Si4CGe3 (space group P-4m2) | hybrid DFT (HSE06) (remark: without LO-TO splitting) | top optical phonon 590 cm⁻¹
V-Fe compound V5Fe (space group Cmmm) | HISS | calculated band gap 0.00 eV
magnesium zinc oxide Mg2ZnO3 (space group Cc), +2.4% biaxial strain in the (001) plane | DFT (r2SCAN) | static permittivity 6.8
Mg3SSe2 (space group Immm), -1% biaxial strain in the (001) plane | DFT (LDA) | energy relative to the unstrained cell 1.845 meV/atom | mean in-plane stress, positive in tension -1.567 GPa